HSE06 ΔSCF on r2SCAN+rVV10 geometries predicts that a surface Hf atom (bonded to 6 O, and to N of the adsorbate; 1.8 Å below the adsorbate-free surface's top heavy atom; one of 2 alike) beside the adsorbed product of the step O-H* + Hf(NEtMe)4 → O-Hf(NEtMe)3* + HNEtMe on hydroxylated (-111) face of monoclinic-phase HfO2 bearing 2.3 terminal and 2.3 bridging OH groups per square nanometer (coverage 0.76 per nm²) (remark: its lab check passed, but had no case like this; its calibration, in a metal, may not carry over; the product may have lower forms; less sure for a transition metal in a compound) has a Hf 4f7/2 core-electron binding energy (CEBE) from the adsorbate-free substrate's vacuum level on a scale anchored to one measured line of 21.29 eV.
HSE06 ΔSCF on r2SCAN+rVV10 geometries gives a Hf atom (in C2H8AlHfO3; bonded to 3 O, and to 2 O of the surface) of the adsorbed product of the step Hf-O-H* + AlMe3 → Hf-O-AlMe2* + CH4 (earlier: HfCl4 binds at O-H and loses Cl as HCl, then H2O replaces the grafted group's Cl with OH, releasing HCl (three times)) on α-cristobalite SiO2(101) with 4.9 single silanols per nm² (coverage 0.61 per nm²) (remark: its lab check passed, but had no case like this; its calibration, in a metal, may not carry over; the product may have lower forms; less sure for a transition metal in a compound) a Hf 4f7/2 core-electron binding energy (CEBE) from the adsorbate-free substrate's vacuum level on a scale anchored to one measured line of 22.94 eV.